Calculated properties

Within r2SCAN+rVV10 with HSE06 band edges, a MoO2(101) (P42/mnm) contact to Ba3P2O8(0001) (R-3m) (remark: this method failed a lab check: a barrier's change between two metals on one substrate) is found to have a Schottky barrier Φ_n of 1.90 eV and a Schottky barrier Φ_p of 5.16 eV.
Within r2SCAN+rVV10, SiGe(110) (F-43m)/SbI3(01-12) (R-3) is found to have a work of interfacial separation of 0.691 J/m^2, a shortest distance across the interface of 2.47 Å and an interface dipole potential step ΔV of -0.189 eV.
LaMg3(100) (Fm-3m)/Ta3N5(110) (Cmcm) was studied in r2SCAN+rVV10 (remark: this method failed a lab check: work of separation), where its work of interfacial separation equals 2.12 J/m^2.
Within r2SCAN+rVV10 with HSE06 band edges, Fm-3m Ag(110) on P-1 HfZrO4(101) [baddeleyite (-101)] (remark: this method failed a lab check: a barrier's change between two metals on one substrate) is found to have a Schottky barrier Φ_n of 1.63 eV and a Schottky barrier Φ_p of 3.74 eV.
Within HSE06+SOC, the InAs/AlAs1−xSbx (x = 0.75) interface, coherently strained to (001)-oriented InAs is found to have a CBO (AlAs0.25Sb0.75 relative to InAs) of 1.22 eV, a VBO (InAs relative to AlAs0.25Sb0.75) of -0.107 eV, a calculated energy gap of InAs of 0.300 eV and a calculated energy gap of AlAs0.25Sb0.75 of 1.41 eV.
RuAl(110) (Pm-3m)/GeO2(100) (P42/mnm) was studied in r2SCAN+rVV10 (remark: this method failed a lab check: work of separation), where its work of interfacial separation equals 2.53 J/m^2.
the BeTe(110) (F-43m)/LaGaO3(100) (Pnma) heterojunction was studied in r2SCAN+rVV10 with HSE06 band edges, where its VBO (BeTe relative to LaGaO3) equals 4.18 eV and its CBO (BeTe relative to LaGaO3) equals 1.06 eV.
the CaNb2O6(100) (Pbcn)/CaNb2O4(010) (Pbcm) heterojunction was studied in r2SCAN+rVV10 with HSE06 band edges, where its VBO (CaNb2O6 relative to CaNb2O4) equals -4.91 eV and its CBO (CaNb2O6 relative to CaNb2O4) equals -1.71 eV.